Simulation summary

[PBEsol] hydroxyl-covered (0001) face of alpha-Al2O3 with 15.3 bridged OH groups/nm², band of the bend of CH bonded to two C and Ru (the 4th highest in wavenumber of 5 such; 2 modes per cell) at the reacting site after the step O-H* + Ru(EtCp)2 → O-Ru(EtCp)* + EtCpH, slab model with a cell area of 1.4 nm² (remark: such values missed their lab check in r2SCAN+rVV10; the product may have lower forms): intensity-weighted mean harmonic frequency = 871 cm⁻¹
[PBEsol] bare silicon (001) surface with a 2×1 reconstruction, band of the antisymmetric Ge-H stretch of GeH2 bonded to Ge (one mode per cell) at the reacting site after the step Ge2H6(g) → Ge2H5* + H* (at neighbouring atoms of two dimers in one row (bare Si and bare Ge)), slab model with a cell area of 2.4 nm² (remark: the product may have lower forms): ω_harm = 2109 cm⁻¹
[PBEsol] α-cristobalite SiO2(101) slab bearing 4.9 single silanols (≡Si-OH) per square nanometer of surface, band of the O-H stretch of hydrogen-bonded OH bonded to Si (the lower in wavenumber of 2 such; one mode per cell) at the reacting site after the step Sn-O-H* + HfCl4 → Sn-O-HfCl3* + HCl (earlier: SnCl4 binds at O-H and loses Cl as HCl, then H2O replaces the grafted group's Cl with OH, releasing HCl (three times)), slab model with a cell area of 1.6 nm² (remark: such values missed their lab check in r2SCAN+rVV10; the product may have lower forms): ω_harm = 3357 cm⁻¹
[HSE06 at r²SCAN's lattice] zinc telluride (ZnTe) in No. 216, complex of a P atom occupying a Te lattice site and an Al atom occupying a Zn lattice site (P_Te–Al_Zn), charge 0, C3v symmetry, local vibrational mode: the highest of 6 found about its light atoms, shared by the defect's Al and P (remark: the defect has a further local mode, which wasn't calculated; further local modes may be missing): harmonic mode frequency ω (64-site supercell, Brillouin zone sampled at one point) = 426 cm⁻¹
[PBEsol] amorphous InGaZnO4 with a surface OH density of 6.9 nm⁻², band of the symmetric C-H stretch of CH3 bonded to C (one mode per cell) at the reacting site before the step O-H* + O-ZnEt* → (O)2Zn* + C2H6 (earlier: ZnEt2 binds at O-H and loses Et as C2H6), slab model with a cell area of 1.2 nm² (remark: such values missed their lab check in r2SCAN+rVV10; one small patch, and a learned potential made the glass): ω_harm = 2923 cm⁻¹
[rev-vdW-DF2] clean (111) surface of aluminum, band of the C-C stretch of CH bonded to two C and Ru (mixed with the bend of CH bonded to two C and Ru; the higher in wavenumber of 2 such; 2 modes per cell) at the reacting site after the step RuCp2 → Ru(C5H5)* + C5H5*, slab model with a cell area of 1.1 nm² (remark: such values missed their lab check in r2SCAN+rVV10; the product may have lower forms): intensity-weighted mean harmonic frequency = 1333 cm⁻¹
[r²SCAN+rVV10] hexagonal La2O3(0001) hydroxylated to 10.0 OH groups per nm², loss peak (mostly the O-H stretch of weakly hydrogen-bonded OH bonded to three La; the lower in wavenumber of 2 such) in the infrared difference spectrum (after less before, reacting groups only, field normal to the surface, 20 cm-1 line width) of the step O-H* + O-HfCl3* → (O)2HfCl2* + HCl (earlier: HfCl4 binds at O-H and loses Cl as HCl), slab model with a cell area of 1.2 nm² (remark: such values missed their lab check in r2SCAN+rVV10; one of several forms of this termination; the product may have lower forms): ω_harm = 3678 cm⁻¹
[PBEsol] bare Ir(111), band of the antisymmetric deformation of CH3 bonded to Ir (2 modes per cell) at the reacting site before the step Me* → CH2* + H* (earlier: Me is adsorbed alone), 1.0 nm² cell (remark: such values missed their lab check in r2SCAN+rVV10): intensity-weighted mean harmonic frequency = 1352 cm⁻¹
[r²SCAN+rVV10] NH2/H-terminated AlN(10-10) (one NH2 on each surface Al, one H on each surface N), band of the Al-N stretch of NH2 bonded to Al (mixed with the motion of the slab's own bonds; rock of NH2 bonded to Al; 4 modes per cell) at the reacting site before the step N-H* + Hf(NMe2)4 → N-Hf(NMe2)3* + HNMe2, slab model with a cell area of 0.9 nm²: intensity-weighted mean harmonic frequency = 729 cm⁻¹, harmonic wavenumber with deuterium substituted for hydrogen = 703 cm⁻¹
[PBEsol] clean (110) surface of molybdenum, band of the W-F stretch of F bonded to W (one mode per cell) at the reacting site before the step WF5* → WF4* + F* (earlier: WF6 dissociates at its bond to F), slab model with a cell area of 1.1 nm² (remark: such values missed their lab check in r2SCAN+rVV10): ω_harm = 608 cm⁻¹
[rev-vdW-DF2] β-Si3N4(0001) functionalized with NH2 at 6.0/nm² and NH at 6.0/nm², band of the twist of NH2 bonded to Hf and Si (the highest in wavenumber of 3 such; one mode per cell) at the reacting site after the step N-H* + HfBr4 → N-HfBr3* + HBr, slab model with a cell area of 1.5 nm² (remark: such values missed their lab check in r2SCAN+rVV10; the product may have lower forms): ω_harm = 935 cm⁻¹
[PBEsol] bare Ru(0001), band of the up-and-down vibration of H bonded to three Ru (the higher in wavenumber of 2 such; 3 modes per cell) at the reacting site after the step SiH2* → SiH* + H* (earlier: SiH4 dissociates at its bond to H, then the fragment gives H to the face), 1.0 nm² cell (remark: such values missed their lab check in r2SCAN+rVV10; one H had left the Si atom beforehand, which the equation doesn't show; the product may have lower forms): intensity-weighted mean harmonic frequency = 1215 cm⁻¹
[PBEsol] 2H-tungsten(IV) selenide in No. 194, complex of a vacancy on the W sublattice and a P atom occupying a Se lattice site (V_W–P_Se), 2H polytype, at the measured lattice, charge -1, Cs symmetry, local vibrational mode: the 2nd highest of 2 (remark: the ground state's spin is unsure): harmonic vibrational wavenumber = 309 cm⁻¹
[rev-vdW-DF2] OH-covered monoclinic HfO2(-111) (2.3 terminal OH nm⁻², 2.3 bridging OH nm⁻²), band of the O-H stretch of weakly hydrogen-bonded OH bonded to two Hf (one mode per cell) at the reacting site after the step O-H* + SiH3(NSi2H6) → O-SiH3* + disilazane, slab model with a cell area of 1.3 nm² (remark: such values missed their lab check in r2SCAN+rVV10; the product may have lower forms): ω_harm = 3440 cm⁻¹
[r2SCAN] cuprite (dicopper oxide), complex of a vacancy on the O sublattice and a N atom occupying an O lattice site (V_O–N_O), charge 0, Cs but nearly C2v symmetry, local vibrational mode: the 2nd highest of 3 (remark: its lab check passed, but had no case like this; a nearby empty level may soften the modes too much): harmonic vibrational wavenumber = 696 cm⁻¹, localised-mode wavenumber in the harmonic approximation for ¹⁵N rather than ¹⁴N on the defect's N site = 678 cm⁻¹
[r²SCAN+rVV10] bare GaN(10-10), gain peak (mostly the symmetric C-H stretch of CH3 bonded to N; the higher in wavenumber of 2 such) in the infrared difference spectrum (after less before, reacting groups only, field normal to the surface, 20 cm-1 line width) of the step Hf(NMe2)4 → Hf(NMe2)3* + NMe2*, slab model with a cell area of 1.0 nm² (remark: the product may have lower forms): ω_harm = 2958 cm⁻¹